low-density a-InGaZnO4 model with ρ = 4.75 g·cm⁻³, O atom (bonded to 1 In and 3 Zn at 1.93 to 2.19 Å), quenched sample no. 3, free of defects by LAK on r²SCAN geometries (remark: such values missed their lab check; a learned potential made the glass) => ¹⁷O NMR quadrupolar coupling parameter C_Q -2.40 MHz